According to r2SCAN meta-GGA, an O atom (bonded to 2 Ga and 2 Zn; 3.32 Å from the defect) at an O vacancy holding two H (charge +2; as one H on metal and a hydroxyl; the missing O was bonded to 2 Ga and 1 Zn; nearest metals Ga at 1.5 Å, Zn at 2.4 Å, Ga at 2.5 Å, Zn at 3.1 Å and Zn at 3.3 Å) in amorphous gallium zinc oxide with an atomic Ga:Zn ratio of 1:1 (remark: such values missed their lab check; a learned potential made the glass) has a ¹⁷O C_Q of 2.89 MHz and a ηQ of 0.54.

According to HSE06 on r²SCAN geometries, an O atom (bonded to 3 In and 1 Ga; 3.48 Å from the defect) at interstitial H (charge -1; as a hydroxyl; nearest metals Ga at 2.3 Å, Ga at 2.4 Å, In at 2.6 Å, In at 2.8 Å and Ga at 3.0 Å) in amorphous indium gallium oxide with an atomic In:Ga ratio of 2:1 (remark: such values missed their lab check; a learned potential made the glass; it may ionize in a larger cell; metals trap two of the electrons, and in HSE06 such forms are almost never as stable as charge +1; includes a lasting rearrangement of the glass) has a ¹⁷O C_Q of -3.23 MHz.

According to LAK on r²SCAN geometries, an O atom (neighbours In at 2.04 Å (which has 5 O), In at 2.10 Å (5 O), In at 2.10 Å (5 O); 3.03 Å from the defect) at an O vacancy (charge +2; the missing O was bonded to 4 In and 1 Zn; nearest metals Zn at 2.3 Å, In at 2.4 Å, In at 2.4 Å, In at 2.5 Å and In at 2.8 Å) in amorphous indium zinc oxide with an atomic In:Zn ratio of 2:1 (remark: such values missed their lab check; a learned potential made the glass; includes a lasting rearrangement of the glass) has a ¹⁷O C_Q of 3.58 MHz and a ηQ of 0.25.

According to HSE06 on r²SCAN geometries, an O atom (bonded to 3 In and 1 Ga; 2.58 Å from the defect) at an O vacancy (charge 0; the missing O was bonded to 1 In and 2 Ga; nearest metals Ga at 1.5 Å, In at 1.9 Å, Ga at 2.4 Å, In at 3.2 Å and Ga at 3.6 Å) in amorphous indium gallium oxide with an atomic In:Ga ratio of 1:2 (remark: such values missed their lab check; a learned potential made the glass) has a ¹⁷O C_Q of 3.88 MHz.